gaseous GeCl4(OH2)
functional: PBE0-D3(BJ)
shortest Ge-Cl distance, centre to ligand: 2.105 Å
longest Ge–Cl distance from central atom to ligand: 2.119 Å
coordination bond length Ge-O, central atom to ligand: 3.357 Å
intrinsic atomic orbital partial charge on the central germanium: 1.04 e
central-atom Ge charge from Bader charge analysis: 2.00 e